* diamond cubic silicon, substitutional Pt impurity (Pt_Si), net spin 0 μB at charge 0 and 1 μB at charge -1: DD-r²SCAN + one-dimensional multiphonon theory with HSE06 coupling (remark: the spin is unsure; the carrier changes its orbital on the way; from an extrapolated curve; such values missed their lab check badly, and real capture can be far faster) direct multiphonon capture cross-section at 300 K (electron capture at charge 0) 1.9e-16 cm²
* bare NiAl(110), C atom (in CO; bonded to O, and to Ni of the surface) of reacted Ni(CO)4 (split into C3NiO3 (on Al and Ni) and CO (on Ni)), coverage 1.08 per nm²: r²SCAN ΔSCF on r²SCAN+rVV10 geometries (remark: not checked against measurements; other products may be lower) core-level C 1s binding-energy shift (relative to C bonded to O and Ni in gaseous Ni(CO)4, after adding the adsorbate-free surface's work function) -3.01 eV, initial-state part of the C 1s shift (relative to C bonded to O and Ni in gaseous Ni(CO)4, after adding the adsorbate-free surface's work function) 0.20 eV, final-state (screening) part of the C 1s shift (relative to C bonded to O and Ni in gaseous Ni(CO)4, after adding the adsorbate-free surface's work function) -3.21 eV